First-principles data

r²SCAN+rVV10 run on (101) facet of SiO₂ (α-cristobalite) terminated by NH₂ at an areal density of 4.9 nm⁻², band of the symmetric N-H stretch of weakly hydrogen-bonded NH2 bonded to Si (the lower in wavenumber of 2 such; 4 modes per cell) at the reacting site before the step N-H* + HfCl4 → N-HfCl3* + HCl, cell area 1.6 nm² (remark: such values missed their lab check in r2SCAN+rVV10; one of several forms of this termination; rough for a hydrogen-bonded group) finished: Morse estimate of the anharmonic vibrational wave number = 3252 1/cm
r²SCAN+rVV10 run on β-Si₃N₄(0001) with surface densities of 6.0 nm⁻² for NH₂ and 6.0 nm⁻² for NH, band of the N-H stretch of weakly hydrogen-bonded NH bonded to two Si (one mode per cell) at the reacting site before the step N-H* + SiMe3Cl → N-SiMe2Cl* + CH4, cell area 1.5 nm² (remark: such values missed their lab check in r2SCAN+rVV10; rough for a hydrogen-bonded group) finished: Morse estimate of the anharmonic vibrational wave number = 3222 1/cm